crystal, system, theory, remark, result
"Si(100)-(2×1), with one H on each dimer atom", "band of the twist of CH2 bonded to C and Si (mixed with the rock of CH3 bonded to C; the lower in wavenumber of 2 such; one mode per cell) at the reacting site after the step Si-H* + Si(nPr)Cl3 → Si-Si(nPr)Cl2* + HCl, 1.2 nm² cell", r2SCAN+rVV10, the product may have lower forms, harmonic wavenumber 1001 cm-1; harmonic wavenumber with D in place of H 733 cm-1
amorphous SiO2 with 4.1 OH per nm², "band of the Si-O stretch of O bonded to Mo and Si (mixed with the symmetric Mo-O stretch of O bonded to Mo and Si; one mode per cell) at the reacting site after the step O-H* + O-MoCl4* → (O)2MoCl3* + HCl (earlier: MoCl5 binds at O-H and loses Cl as HCl), 1.5 nm² cell", rev-vdW-DF2, "such values missed their lab check in r2SCAN+rVV10; one small patch, and a learned potential made the glass; the product may have lower forms", harmonic wavenumber 1020 cm-1